Pd₂Co₇B (Cmcm) by DFT (r2SCAN) => magnetic moment 1.32 μB per atom
VAuCl₆ (P1̄) by r²SCAN+U+rVV10 (remark: the magnetic order is undecided) => magnetic moment 0.12 μB per atom
BiHgLi (100) (Pnma) by r²SCAN+D4 => γ_surf 0.30 J m-2
AgSi₃As₅ (P2/c) by r²SCAN+rVV10 => calculated band gap 0.00 eV
Pd₅C₃Bi (C2) by DFT (r2SCAN) => magnetic moment 0.00 μB per atom
NiCaGe₂O₆ (C2/c) by DFT (r2SCAN) => magnetic moment 0.00 μB per atom
CoBa₂O₄ (P2₁/c) by r²SCAN+U => mass per unit volume 5.56 g/cc, E_hull (compound itself excluded from the hull) -19 meV per atom
V₈AlScK₂Si₁₅O₄₆ (P1) by r²SCAN+U+rVV10 => mass per unit volume 2.28 g/cc, E_hull (compound itself excluded from the hull) 66 meV per atom
gamma-iron orthosilicate by r²SCAN+U => magnetic moment 0.00 μB per atom
Co₃Mn₂Ge (112̄3) (R3̄m) by DFT (r2SCAN) => γ_surf 1.95 J m-2
V11Mn8Al5 (Cmmm) by DFT (r2SCAN) (remark: the magnetic order is undecided) => largest atomic magnetic moment 3.09 μ_B, volume magnetization μ_0M 0.44 T, Fermi-level spin polarization magnitude 28 %
AlSiSe (R3̄m) by r²SCAN+rVV10 => energy cost of selenium loss to the elemental solid 1.71 eV per Se atom
BeLu₂O₄ (C2/m) by DFT (r2SCAN) => V/N 9.9 Å³/atom
ordered Be₂Hg₀.₅Zn₀.₅P₂ (P4̄m2) by DFT (r2SCAN) => calculated band gap 0.00 eV
HfGaN₂ (P3m1) by DFT (r2SCAN) => E_form -1.25 eV per atom
Ir₂Au₂Te₅ (R3̄m) by r²SCAN+rVV10 => magnetic moment 0.00 μB per atom
Ag₄TeO₅ (P1̄) by DFT (r2SCAN) => bulk modulus K 68 GPa
Zr₂SrO₅ (Cmme) by DFT (r2SCAN) => magnetic moment 0.00 μB per atom
Mn₃Si (trimanganese silicide) (Pm3̄n) by DFT (r2SCAN) => E_form -0.17 eV per atom [measured: Mn3Si (Fm-3m): formation enthalpy -137 kJ/mol, or -0.356 eV/atom (298 K)]
CdLi₂Ge (F4̄3m), start: HSE06 by G0W0 from HSE06 with spin-orbit coupling => energy margin of the topological classification (G0W0) 0.19 eV, E_inv (G0W0, negative for inverted bands) 0.19 eV
SnMgYLuO₆ (R3) by an optimally tuned hybrid with spin-orbit coupling => calculated band gap 6.25 eV
LuYMnAl3 (P63mc) by DFT (r2SCAN) (remark: the magnetic order is undecided) => magnetic moment 0.58 μB per atom
CrVZr₂As₂ (Pmc2₁) by DFT (r2SCAN) => largest atomic magnetic moment 2.77 μ_B, volume magnetization μ_0M 0.11 T, Fermi-level spin polarization magnitude 37 %
LaAl2 (P6/mmm) by DFT (r2SCAN) => mass per unit volume 4.15 g/cc, atomisation energy per atom 4.22 eV per atom, DOS at E_F 0.525 per eV per atom [measured: LaAl2 (Fd-3m): density 4.74 g/cm³ (X-ray density)]